Task: estimate the HSE06 result for the (100) surface of Si2CGe (Fmm2) (3.5 Å film).
Answer: CBM depth below vacuum 4.30 eV

Task: estimate the LDA result for InGa3AsSb3(11-20) (R3m) (8.6 Å slab).
Answer: CBM depth below vacuum 4.00 eV

Task: estimate the HSE06 result for CdHgSSe(100) (Pmn21) (10.6 Å slab).
Answer: CBM depth below vacuum 4.38 eV

Task: estimate the HISS result for BaIn2Te4(100) (I422) (12.7 Å slab).
Answer: CBM depth below vacuum 3.94 eV

Q: What does r2SCAN give for Pb5Se4Te(100) (I4/mmm) (8.7 Å slab)?
A: The CBM depth below vacuum is 3.60 eV.

Task: estimate the r2SCAN+D3(BJ) result for a freestanding sheet of ScTeI (Pmmn) (1L nanosheet).
Answer: CBM depth below vacuum 4.37 eV

Q: What does r2SCAN give for a thin (10-10)-oriented layer of YbAuSb (~8 Å thick, outermost Au replaced by Cu) (remark: 4f levels left out)?
A: The CBM depth below vacuum is 3.97 eV.

Task: estimate the r2SCAN+rVV10 result for La2NiTiO6(11-20) (R-3) (11.1 Å slab) (remark: not the ground state).
Answer: CBM depth below vacuum 3.45 eV

Q: What does r2SCAN+rVV10 give for magnesium cyanamide(010) (Pnma) (8.1 Å slab)?
A: The CBM depth below vacuum is 1.58 eV.

Task: estimate the PBEsol result for rock salt silver(I) fluoride(001) (Fm-3m) (4.9 Å slab).
Answer: CBM depth below vacuum 5.68 eV

Task: estimate the r2SCAN+D3(BJ) result for a sheet of InGa2Te3 (Cm) (2 layers).
Answer: CBM depth below vacuum 3.61 eV

Q: What does HSE12s give for a freestanding sheet of Ge4Se3Te (P21/m) (1L nanosheet)?
A: The CBM depth below vacuum is 3.21 eV.